Simulation summary

Boltzmann equation in r2SCAN gives Li3YAs2 (space group P-3m1) a Wigner coherence term as a fraction of the total lattice thermal conductivity at 300 K (r2SCAN, Boltzmann transport) of 4 %, a BTE-calculated mean phonon thermal conductivity κph at 300 K using the r²SCAN functional of 4.64 W/m·K, a r2SCAN Boltzmann-transport lattice thermal conductivity anisotropy (highest/lowest direction) at 300 K of 1.13, a lattice thermal conductivity along the least conductive direction at 300 K (BTE, r2SCAN) of 4.28 W/m·K, a mean relative phonon linewidth at 300 K (BTE, r2SCAN) of 2.1 % and a κL (r2SCAN, T = 300 K, grain size 50 nm) of 3.0 W/m·K. r²SCAN gives Li3AlW2O9 (space group P3c1) a total (electronic + ionic) dielectric constant of 45. r²SCAN gives LaThBeSi3 (space group Fmmm) a bulk resistivity at room temperature of 30 μΩ-cm. r²SCAN predicts that Y3GaC (space group Pm-3m) has a width of the hyperbolic energy window of 0.00 eV, a C* (CIE L*C*h) of 8, a L* of 73, a red–green coordinate a* of 3, a CIE 1976 colour parameter b* of -7 and a solar absorption efficiency of a flat surface of 54 %.